DFT results

With HSE06 on r²SCAN geometries, we obtain for an O atom (bonded to 2 In, 1 Ga and 1 Zn; 3.70 Å from the defect) at an O vacancy (charge +2; the missing O was bonded to 2 In and 1 Ga; nearest metals In at 2.3 Å, Ga at 2.9 Å, In at 3.0 Å, Ga at 3.7 Å and Ga at 3.8 Å) in InGaZnO4 in the amorphous state (remark: such values missed their lab check; a learned potential made the glass; the sign means little, as η is near 1) a quadrupole coupling C_Q of ¹⁷O of 2.72 MHz.